DFT results

We ran PBEsol on ordered Ba₀.₅Ca₀.₅F (R-3m) and found that its second-order elastic constant C44 is 19.40 GPa, its Hill-averaged Poisson ratio is 0.313, its polycrystalline longitudinal sound velocity is 4.305 km s⁻¹, its S-wave velocity of the polycrystalline material is 2.246 km s⁻¹ and its Debye temperature from elastic wave velocities is 253.3 K.
When NbAu6Ga (P4/mmm) is calculated with MACE-MPA-0 (machine-learned potential), the second-order elastic constant C44 is 21.77 GPa, the Hill-averaged Poisson ratio is 0.444, the polycrystalline longitudinal sound velocity is 3.099 km s⁻¹, the S-wave velocity of the polycrystalline material is 0.987 km s⁻¹ and the Debye temperature from elastic wave velocities is 128.1 K.